Computed values

According to PW91, a neutral Zn-on-Sn antisite (Zn$_\text{Sn}$) in ZnSnS$_3$ (R3c, No. 161) (simulation box of 30 atoms) (remark: doubtful: the moment doesn't fit the electron count, so bands are partly filled on this k-mesh) has a net spin moment of the cell of 1.657 μB and a largest spin moment on one atom of 0.117 μB.

At the PBE+D3(BJ) level, a sheet of GeS2 (P42/nmc) (2 layers) shows an electron affinity of 4.38 eV.

At the WC level, GeSiN$_2$O(001) surface (P2$_1$, No. 4) (19.2 Å slab) shows an ionization energy of 6.43 eV.

According to r²SCAN+D3(BJ), a sheet of WMo$_2$S$_3$Se$_3$ (Cm, No. 8) (2 monolayers) (remark: doubtful) has an electron affinity of 3.91 eV.

At the PBE level, the (111) surface of L12 ZrIr3 (Pm-3m) (4.6 Å film) shows a surface energy of 2.22 J/m².

According to LDA, a neutral Cu vacancy in CuAl3 (C2/m) (48-atom cell, Cu-rich) (remark: doubtful: it includes the strain energy of another functional's geometry) has a formation energy of 0.92 eV.

According to LDA, a neutral vacant Au site (Va$_\text{Au}$) (next to 10 Au and 2 Sn) in Au$_5$Sn (R32, No. 155) (Sn-rich limit, 24-atom supercell) (remark: doubtful: it includes the strain energy of another functional's geometry) has a formation energy of 1.32 eV.

At the r2SCAN level, CaTiO$_2$Te(11-20) surface (P3m1, No. 156) (3.7 Å slab) shows an electron affinity of 3.07 eV.

According to rev-vdW-DF2, WGeSi(110) surface (I4mm, No. 107) (4.6 Å slab) has a work function of 4.77 eV.

According to LDA, a neutral interstitial Cu atom (Cu$_\text{i}$) in HfWO$_4$ (P4/mmm, No. 123) (relative to the pure elements, supercell of 24 atoms) (remark: doubtful: it includes the strain energy of another functional's geometry) has a formation energy of 3.76 eV.

According to MACE-MPA-0 (machine-learned potential), the (100) surface of CoCuAl2 (Pmn21) (4.1 Å film) has a surface energy of 1.34 J/m².

According to PBE, a neutral vacant O site (Va$_\text{O}$) in ReO3-type tungsten(VI) oxide (simulation box of 32 atoms) has a mean outward shift of the defect site's first shell of neighbours of 0.106 Å and a largest shift of a host atom of 0.106 Å.

At the PBEsol level, ScInGaN$_3$ (P3m1, No. 156) shows an elastic Debye temperature of 589.0 K.

At the r²SCAN+rVV10 level, ordered Sn$_{0.5}$Ge$_{0.25}$Si$_{0.25}$(010) surface (Cm, No. 8) (5.5 Å slab) shows a work function of 4.39 eV.

According to LDA, CoAgSb$_2$(10-10) surface (P-3m1, No. 164) (13.9 Å slab) has a work function of 4.74 eV.

According to PET-OMAD-S (machine-learned potential), ordered NbAs$_{0.5}$P$_{0.5}$ (Imm2, No. 44) has a volume of 16.4 Å³ per atom.